Simulation summary

B impurity at the fcc Rh Σ9 (114)[1-10] symmetric tilt GB (interstitial solute, 3.26×10¹⁴ atoms/cm²) was studied in r2SCAN + Landauer transport (remark: this method missed its lab check on pure metals' clean boundaries; may not be converged), where its segregation-induced change in GB specific resistance equals 0.105 fΩ m², its RA equals 0.514 fΩ m², its average probability of electron reflection equals 54.9 % and its area-normalized Landauer conductance equals 1.068 ×10¹⁵ S/m².
An In atom (neighbours O at 2.02, 2.04, 2.08 and 2.12 Å; nearest metal In at 3.31 Å; 2.71 Å from the defect) at an O vacancy (charge +1; the missing O was bonded to 2 In, 1 Ga and 1 Zn; nearest metals Zn at 1.9 Å, Ga at 2.0 Å, In at 2.5 Å, In at 2.7 Å and Ga at 3.2 Å) in amorphous mixed oxide of indium, gallium and zinc in the atomic proportions 4:1:1 was studied in DFT (r2SCAN) (remark: not checked against measurements; a learned potential made the glass; the structure isn't a minimum in HSE06; this method's Ga and In couplings were 30 to 70% too small in two measured radicals; the isotropic part lacks core polarization; this form is never the stable one in HSE06), where its isotropic hyperfine parameter a for In-115 equals -27.8 MHz, its ¹¹⁵In hyperfine coupling tensor principal component (smallest in magnitude) equals -26.9 MHz, its principal value of A(¹¹⁵In) with the second-largest magnitude equals -27.2 MHz and its largest-magnitude eigenvalue of the In-115 hyperfine matrix equals -29.4 MHz.
An O atom (bonded to 1 Ga and 3 Zn; 3.08 Å from the defect) at interstitial H (charge +1; as a hydroxyl; nearest metals Zn at 2.5 Å, Zn at 2.5 Å, Zn at 2.5 Å, Zn at 2.8 Å and Zn at 2.8 Å) in amorphous Ga-Zn-O with Ga:Zn = 1:2 was studied in HSE06 on r2SCAN geometries (remark: such values missed their lab check; a learned potential made the glass), where its ¹⁷O C_Q equals -2.66 MHz.
gaseous Mg(thd) (name: (2,2,6,6-tetramethyl-3,5-heptanedionato)magnesium) was studied in binary-encounter-Bethe (BEB) theory on G0W0 levels//ωB97X-D3(BJ) (remark: this method missed its lab check), where its maximum total electron-impact ionization cross section equals 35.8 Å².
Mo(CO)6 adsorbate on a fluorinated wurtzite-type ZnO(10-10) slab, 11.9 F atoms/nm² (molecular adsorption, coverage 0.75 nm⁻²) was studied in r2SCAN+rVV10 (remark: the surface is metastable, as it has a lower form), where its deformation energy of the surface equals 0.08 eV, its molecular deformation energy on adsorption equals 0.02 eV, its interaction energy of the deformed adsorbate and surface equals -0.85 eV and its non-local dispersion part of the adsorption energy equals -0.49 eV.
Within HSE06 on r2SCAN geometries, the 28 Zn atoms in amorphous In-Ga-Zn oxide (In:Ga:Zn = 2:1:2) (defect-free, quenched sample 5) (remark: such values missed their lab check; a learned potential made the glass) is found to have a ⁶⁷Zn C_Q magnitude averaged over all sites of 21.4 MHz, a ⟨abs(C_Q)⟩ of ⁶⁷Zn over the 23 sites with 4 Zn–O bonds each of 22.9 MHz and a ⟨abs(C_Q)⟩ of ⁶⁷Zn over the 5 sites with 5 Zn–O bonds each of 14.4 MHz.
Within r2SCAN+rVV10, Sr/Ti co-doped zinc-blende GaN (16.7% Sr and 16.7% Ti, as fractions of cation sites) (zero pressure, one Ga32Sr8Ti8N48 SQS) (remark: the same calculation in HSE06 missed its lab check) is found to have a theoretical Eg (counting any defect levels) of 1.84 eV.
the surface dissociation step CH3CHCHC(CH3)O* + * → CH3CCHC(CH3)O* + H* on Co/Si-terminated CoSi2(110) was studied in rev-vdW-DF2 (remark: not checked against measurements), where its energy of reaction with all species adsorbed separately equals 0.15 eV.
Within harmonic transition-state theory on r2SCAN+rVV10//rev-vdW-DF2, the decomposition of MoO2Br2* to MoOBr2* + O* over silicon-terminated Mo3Si(110) with preadsorbed hydrogen (14.8 atoms/nm²) (in-plane cell area 1.35 nm²) (remark: the same calculation in rev-vdW-DF2 missed its lab check on clean surfaces' barriers; the barrier may be too high, as the path starts above the reactants' lowest state; the layer rearranges into a higher form than its reference, and a lower one may exist; may be too fast, as any rise to the separated fragments isn't counted) is found to have a common logarithm of the reaction probability per surface collision from the gas phase at 300 °C, layer blocking not included of 0.0.
extra O atom at an interstitial site near the amorphous HfO2/amorphous In3GaZn2O8 interface (interface 2, 1.4 Å into a-HfO2, bonds to 2 Hf + 1 O (q = 0) and to 2 Hf + 1 Zn (q = -2)) was studied in hybrid DFT (HSE06) (remark: one site in one model; the defect moves or rebonds away from this site; this method missed its lab check), where its A_iso(17O) of the atom with the highest spin population, q = -1 equals -43.5 MHz.
The reaction F* + BF2* → BF3 (ligand's removal by a reducing agent's fragment; following BF3 → BF2* + F*; the grafted B is bonded to one Pt of the surface) on Pt(111) clean surface (A = 1.07 nm² per surface cell) was studied in RPBE//r2SCAN+rVV10 (remark: not checked against measurements; its electronic state is in doubt; the saddle may be that of another motion), where its activation energy Ea equals 0.27 eV, its reverse reaction barrier relative to the adsorbed product state equals 1.71 eV and its overall energy barrier including desorption (largest rise from any state to a later one) equals 0.27 eV.
the aqueous cleavage of the Si-O bond of Si(OH)3-OSi(NH2)3 (a cluster model of silicon oxynitride) by F⁻ (3 further explicit waters, etchant at 1 mol/L, associative path) was studied in ωB97M-V/C-PCM//B3LYP-D4 (remark: this method missed its lab check), where its Gibbs free energy barrier at 25 °C (largest rise from the reactants or any preceding minimum) equals 58.5 kJ mol⁻¹ and its base-10 logarithm of the per-bond Eyring rate in s⁻¹ at 25 °C and an etchant concentration of 1 mol L⁻¹ equals 2.6.